Calculated properties

At the the study of adsorption in HSE06 (starting from r2SCAN's structures) level, rock-salt titanium monocarbide (100) (Fm-3m) shows an E_ads(O) from HSE06 of 0.283 eV.
At the r2SCAN level, monoclinic silver(I) carbonate shows a net magnetization of 0.00 μB/atom.
At the r2SCAN level, SrLaGa4 (P6/mmm) shows an average volume per atom of 24.8 Å^3/atom.
According to the study of a defect (r2SCAN, against HSE06's band edges), a palladium interstitial defect in orthorhombic calcium titanium oxide has a ΔH_f of the defect at E_F = E_VBM + E_g/2 in its most favorable growth limit of 2.98 eV and a midgap interstitial formation energy E_form relative to the elemental phase of 2.98 eV.
According to r2SCAN, Ba2InOsO6 (Fm-3m) has an average volume per atom of 14.0 Å^3/atom.
At the r2SCAN+rVV10 level, the (110) surface of Cs2GeTe4 (Pnma) shows a γ_surf of 0.33 J m-2.
At the r2SCAN level, NbSi15B8P8 (22-3) (C2) (remark: may be polar) shows a γ_surf of 1.52 J m-2.
According to the study of adsorption in BEEF-vdW (on RPBE's structures), WC-type zirconium monotelluride (21-31) has a standard deviation of the oxygen adsorption energy over the BEEF-vdW ensemble of 0.41 eV.
According to r2SCAN, Sr2Zn2Al (013) (Immm) has a vacuum work function of 2.94 eV.
At the r2SCAN level, Hf24Ge15Bi (Imm2) shows a G-modulus of 91 GPa and an elastic modulus (E) of 225 GPa.
According to r2SCAN, Sc5Ga3 (P63/mcm) has an average volume per atom of 21.0 Å^3/atom.
At the r2SCAN level, Mg2Ir3Si (01-15) (R-3m) shows a γ_surf of 1.82 J m-2.